anisotropic Eliashberg theory in r2SCAN gives niobium platinum carbide (Nb₂PtC) (space group P6₃/mmc, No. 194) an anisotropic Eliashberg T_c (r2SCAN) of 7.4 K.
anisotropic Eliashberg theory in r2SCAN predicts that intermetallic LiCa₂Zn (space group Fm-3m, No. 225) has an anisotropic Eliashberg T_c (r2SCAN) of 0.1 K.
anisotropic Eliashberg theory in r2SCAN predicts that D022 Ni₃V has an anisotropic Eliashberg T_c (r2SCAN) of 0.0 K.